Computed values

According to r2SCAN meta-GGA, LiBiTi2O6 [No. 146] (+2% equibiaxial strain in (0001)) (remark: doubtful) has a hole conductivity effective mass (directional harmonic mean) of 2.542 m₀.
In the lab, TiO2 (anatase, I41/amd) shows a hole mass of 0.8 m_e. According to DFT (PBEsol), TiO2(B) [C2/m] has a hole conductivity effective mass (directional harmonic mean) of 3.775 m₀.
At the PBE+D3 level, lanthanum gallate [No. 74] (uniaxial strain ∥ [001]: -1.5%) shows a hole conductivity effective mass (directional harmonic mean) of 1.449 m₀, an E_strain of 2.164 meV per atom and a uniaxial stress (+ tensile, − compressive) of -3.796 GPa.
According to revPBE+D3, LiBO2 [P21/c] (-2.25% uniaxial strain along [001], other dimensions held) has a hole conductivity effective mass (directional harmonic mean) of 2.323 m₀.
At the DFT (PBE) level, LuGa2AlO6 [No. 8] (remark: doubtful) shows a hole conductivity effective mass (directional harmonic mean) of 2.622 m₀.
At the GLLB-SC level, InGa3P2As2 [No. 25] (-0.5% equibiaxial strain in (001)) shows a hole conductivity effective mass (directional harmonic mean) of 0.169 m₀.
According to revPBE+D3(BJ), CdInAlO4 [No. 160] (uniaxial strain ∥ [0001]: +2%) has a hole conductivity effective mass (directional harmonic mean) of 2.759 m₀.
At the revTPSS level, alpha-rhodium(III) oxide shows a hole conductivity effective mass (directional harmonic mean) of 2.491 m₀.
At the DFT (PBEsol) level, GeSi3 [No. 115] (remark: doubtful: the gap is so narrow that the bands may be inverted) shows a hole conductivity effective mass (directional harmonic mean) of 0.180 m₀.
According to GLLB-SC, Pb2ZrGeN4 [No. 8] has a hole conductivity effective mass (directional harmonic mean) of 0.966 m₀.
Measurements on unstrained GaN (P63mc) find a hole mass of 0.6 m_e (300 K). At the DFT (PBEsol) level, wurtzite GaN [P63mc] (+1% biaxial strain in the (0001) plane) shows a hole conductivity effective mass (directional harmonic mean) of 0.339 m₀, an E_strain of 2.758 meV per atom and an avg. in-plane stress (+ = tension) of 4.093 GPa.
According to DFT-LDA, ScLuAl2O6 [P-3m1] has a hole conductivity effective mass (directional harmonic mean) of 1.060 m₀.
According to DFT (PBE), lanthanum fluoride [No. 62] (remark: doubtful: the result may have an error that comes from the set-up or the analysis) has a hole conductivity effective mass (directional harmonic mean) of 7.792 m₀.
At the WC level, lead metasilicate [No. 221] (under biaxial strain of +1.6% in the (111) plane, other dimensions fixed) shows a hole conductivity effective mass (directional harmonic mean) of 0.505 m₀.
According to GLLB-SC, HfZrSi2O8 [No. 119] (uniaxial strain ∥ [100]: -2.4%) (remark: doubtful) has a hole conductivity effective mass (directional harmonic mean) of 2.334 m₀.
According to PBE+D3+SOC, Ga3Al2Sb5 [No. 44] has a hole conductivity effective mass (directional harmonic mean) of 0.069 m₀.